HfPdSi (Pnma), (001) facet, 3.8 Å slab
functional: hybrid DFT (HSE06)
remark: doubtful
work function: 3.39 eV

IrLa6Sn2 (P-62m), (10-10) facet, 7.3 Å slab
functional: DFT-PBEsol
work function: 2.86 eV

YSc4 (I4/mmm), (110) surface, 9.3 Å film
functional: DFT (r2SCAN)
work function: 2.78 eV

Ag2MgSe4Te (Imma), (110) facet, 13.9 Å slab
functional: optB86b-vdW
work function: 4.97 eV

Co2NbTe3 (P21/m), two-dimensional (2D) nanosheet, 1L nanosheet
functional: HSEsol
remark: doubtful
work function: 4.53 eV

Ag5La4Sr, (110) thin film, t ≈ 8 Å, outermost Ag atoms replaced with Au
functional: DFT-PBEsol
work function: 2.92 eV

Sc4Rh2Ga (R-3m), (0001) surface, 7.3 Å film
functional: HISS
remark: doubtful
work function: 2.84 eV

IrNi4 (I4/m), (100) facet, 8.4 Å slab
functional: DFT (LDA)
remark: doubtful
work function: 4.95 eV

CuPdSn2 (P-3m1), (11-20) facet, 8.2 Å slab
functional: r2SCAN+SOC
work function: 4.49 eV

CaPPt (P-6m2), (11-20) facet, 4.0 Å slab
functional: DFT (r2SCAN)
work function: 3.98 eV

Ta (tantalum metal) (P63/mmc), (0001) facet, 5.0 Å slab
functional: DFT-PBEsol
work function: 3.50 eV
lab value: Ta (Im-3m): work function 4 eV

LaRhP (P63/mmc), (11-20) surface, 6.1 Å film
functional: MS1
work function: 3.22 eV

MoNb2TaW2 (Cmmm), (010) facet, 11.4 Å slab
functional: r2SCAN+SOC
work function: 4.70 eV

AuFe2Pd8 (C2/m), (001) facet, 11.8 Å slab
functional: hybrid DFT (HSE06)
work function: 4.40 eV

Mn2IrN (P-6m2), (11-20) surface, 6.6 Å film
functional: hybrid DFT (HSE06)
remark: doubtful: the result may owe much to the strain of another method's geometry
work function: 4.04 eV

WAl, (001) film, about 12 Å thick ({100} on the underlying cubic axes)
functional: DFT-PBEsol
work function: 3.71 eV

CuRhScSi2 (I-4m2), (100) facet, 5.7 Å slab
functional: DFT (r2SCAN)
work function: 4.42 eV

Hf6ZnSn2, (10-10) film, about 13 Å thick (on the ordered crystal's own axes)
functional: DFT-PBEsol
work function: 4.11 eV

S2Se2SnV (P2/m), two-dimensional (2D) nanosheet, 1L nanosheet
functional: rev-vdW-DF2
work function: 5.78 eV

Cu2LaMg, (10-10) thin film, film thickness ~8 Å
functional: DFT (r2SCAN)
work function: 2.95 eV

Pt2CuZn (R-3m), (11-20) surface, 4.1 Å film
functional: hybrid DFT (HSE06)
work function: 4.82 eV

CuInSn (P4/nmm), (100) facet, 6.7 Å slab
functional: DFT-PBEsol
work function: 4.33 eV

CSe2TaV, two-dimensional (2D) nanosheet
functional: hybrid DFT (HSE06)
remark: doubtful
work function: 4.90 eV

La4Se5Sr (I4/mmm), (100) facet, 8.5 Å slab
functional: vdW-DF3-opt1
work function: 2.71 eV